Calculated properties

GGA-PBEsol predicts that Fe5Ga (space group P4/mmm) (remark: doubtful) has a unit-cell parameter a of 2.853 Å, a unit-cell parameter c of 8.285 Å and a nearest-neighbor distance averaged over all atoms of 2.424 Å.